According to one-shot HSE06 on r2SCAN+rVV10 orbitals and geometries, a free-standing (210) film of 7 cation layers cut from antipolar orthorhombic (Pbca) Hf0.5Zr0.5O2 (indexed on a 10.0 × 5.2 × 5.1 Å cell, Hf and Zr in alternate planes, bare) (remark: not checked against measurements) has a surface energy (mean of both faces) of 1.65 J/m2, a ΔE vs. bulk monoclinic (P21/c) of 594.9 meV per cation and a total energy of the corresponding bulk phase relative to the bulk m-phase (P21/c) of 55.1 meV per cation.

At the HSE06 on r2SCAN+rVV10 geometries level, an unsupported 8-cation-layer (011) slab cleaved from ferroelectric o-HfO2 (Pca21) (polar axis c, in-plane lattice relaxed, with areas as cut, with 1 × (OH⁻ added on the positive face and H⁺ added on the negative face) per 37 Å² cell) (remark: not checked against measurements) shows a surface energy (mean of both faces, relative to the crystal and free H2O at 0 K) of 1.10 J/m2, an excess energy over the bulk monoclinic (P21/c) polymorph and free H2O molecules at 0 K of 390.2 meV per cation and a total energy of the corresponding bulk phase relative to the bulk m-phase (P21/c) of 72.4 meV per cation.

At the r2SCAN+rVV10 level, a freestanding (-101)-oriented monoclinic ZrO2 (P21/c) thin film with a thickness of 8 cation layers (clean surface, 1×2 supercell) (remark: not checked against measurements) shows a surface energy (mean of both faces) of 1.65 J/m2, a ΔE vs. bulk monoclinic (P21/c) of 456.6 meV per cation and an absolute difference in E_vac between the top and bottom surfaces of 0.00 eV.